Cr–Ba pair (neutral atoms, isolated), lowest electronic state found, unrestricted calculation | scalar-relativistic LDA (remark: unlike r2SCAN's) | excess of α over β electrons at an interatomic distance of 1.3 Å 2 | excess of α over β electrons at an interatomic distance of 1.4 Å 2 | excess of α over β electrons at an interatomic distance of 1.5 Å 2 | excess of α over β electrons at an interatomic distance of 1.6 Å 2
Mg–Rb pair (neutral atoms, isolated), lowest electronic state found, unrestricted calculation | scalar-relativistic MP2 (remark: unlike r2SCAN's) | excess of α over β electrons at an interatomic distance of 0.7 Å 1
H–K pair (neutral atoms, isolated), lowest electronic state found, unrestricted calculation | scalar-relativistic CCSD(T) (remark: unlike r2SCAN's) | excess of α over β electrons at an interatomic distance of 0.2 Å 0.00
Xe–Pt pair (neutral atoms, isolated), lowest electronic state found, unrestricted calculation | scalar-relativistic r2SCAN | excess of α over β electrons at an interatomic distance of 0.4 Å 2 | excess of α over β electrons at an interatomic distance of 0.45 Å 2 | excess of α over β electrons at an interatomic distance of 0.5 Å 2 | excess of α over β electrons at an interatomic distance of 0.6 Å 2 | excess of α over β electrons at an interatomic distance of 0.8 Å 2 | excess of α over β electrons at an interatomic distance of 0.9 Å 2
Si–Zn pair (neutral atoms, isolated), lowest electronic state found, unrestricted calculation | scalar-relativistic r2SCAN | excess of α over β electrons at an interatomic distance of 0.25 Å 0.00 | excess of α over β electrons at an interatomic distance of 0.3 Å 0.00 | excess of α over β electrons at an interatomic distance of 0.35 Å 0.00 | excess of α over β electrons at an interatomic distance of 0.4 Å 0.00 | excess of α over β electrons at an interatomic distance of 0.45 Å 0.00 | excess of α over β electrons at an interatomic distance of 0.5 Å 0.00
Ni–Ba pair (neutral atoms, isolated), lowest electronic state found, unrestricted calculation | scalar-relativistic r2SCAN | excess of α over β electrons at an interatomic distance of 0.8 Å 0.00 | excess of α over β electrons at an interatomic distance of 0.9 Å 0.00 | excess of α over β electrons at an interatomic distance of 1 Å 0.00 | excess of α over β electrons at an interatomic distance of 1.1 Å 0.00 | excess of α over β electrons at an interatomic distance of 1.2 Å 0.00 | excess of α over β electrons at an interatomic distance of 1.3 Å 0.00
V–Cr pair (neutral atoms, isolated), lowest electronic state found, unrestricted calculation | scalar-relativistic r2SCAN (remark: spin-contaminated, so the true ground state's may differ) | excess of α over β electrons at an interatomic distance of 0.2 Å 1 | excess of α over β electrons at an interatomic distance of 1.5 Å 1 | excess of α over β electrons at an interatomic distance of 1.6 Å 1 | excess of α over β electrons at an interatomic distance of 1.8 Å 1
C–Y pair (neutral atoms, isolated), lowest electronic state found, unrestricted calculation | scalar-relativistic r2SCAN | excess of α over β electrons at an interatomic distance of 0.9 Å 1 | excess of α over β electrons at an interatomic distance of 1 Å 1 | excess of α over β electrons at an interatomic distance of 1.1 Å 1 | excess of α over β electrons at an interatomic distance of 1.2 Å 1 | excess of α over β electrons at an interatomic distance of 1.3 Å 1 | excess of α over β electrons at an interatomic distance of 1.4 Å 1
B–Ni pair (neutral atoms, isolated), lowest electronic state found, unrestricted calculation | scalar-relativistic CCSD(T) (remark: unlike r2SCAN's) | excess of α over β electrons at an interatomic distance of 0.2 Å 1 | excess of α over β electrons at an interatomic distance of 0.25 Å 1 | excess of α over β electrons at an interatomic distance of 0.3 Å 1 | excess of α over β electrons at an interatomic distance of 0.35 Å 1 | excess of α over β electrons at an interatomic distance of 0.4 Å 1
Nb–Ir pair (neutral atoms, isolated), lowest electronic state found, unrestricted calculation | scalar-relativistic CCSD(T) (remark: unlike r2SCAN's) | excess of α over β electrons at an interatomic distance of 0.6 Å 2 | excess of α over β electrons at an interatomic distance of 1.2 Å 2
an isolated pair of neutral O and Pb atoms, lowest electronic state found, spin-unrestricted | scalar-relativistic ωB97M-V (remark: unlike r2SCAN's) | excess of α over β electrons at an interatomic distance of 1.1 Å 0.00
Fe–Bi pair (neutral atoms, isolated), lowest electronic state found, unrestricted calculation | scalar-relativistic CCSD(T) (remark: unlike r2SCAN's) | excess of α over β electrons at an interatomic distance of 0.9 Å 1 | excess of α over β electrons at an interatomic distance of 1.3 Å 3 | excess of α over β electrons at an interatomic distance of 1.4 Å 1
Be–Re pair (neutral atoms, isolated), lowest electronic state found, unrestricted calculation | scalar-relativistic r2SCAN | excess of α over β electrons at an interatomic distance of 1 Å 1 | excess of α over β electrons at an interatomic distance of 1.1 Å 3 | excess of α over β electrons at an interatomic distance of 1.2 Å 3 | excess of α over β electrons at an interatomic distance of 1.5 Å 3 | excess of α over β electrons at an interatomic distance of 1.6 Å 3 | excess of α over β electrons at an interatomic distance of 2 Å 5
Rb–Re pair (neutral atoms, isolated), lowest electronic state found, unrestricted calculation | scalar-relativistic MP2 (remark: less sure, as one determinant describes the pair poorly; unlike r2SCAN's) | excess of α over β electrons at an interatomic distance of 2.8 Å 6 | excess of α over β electrons at an interatomic distance of 3 Å 6
an isolated pair of neutral C and S atoms, lowest electronic state found, spin-unrestricted | scalar-relativistic LDA (remark: unlike r2SCAN's) | excess of α over β electrons at an interatomic distance of 0.1 Å 2
Br–Cd pair (neutral atoms, isolated), lowest electronic state found, unrestricted calculation | scalar-relativistic Hartree-Fock (remark: unlike r2SCAN's) | excess of α over β electrons at an interatomic distance of 0.4 Å 3 | excess of α over β electrons at an interatomic distance of 0.45 Å 3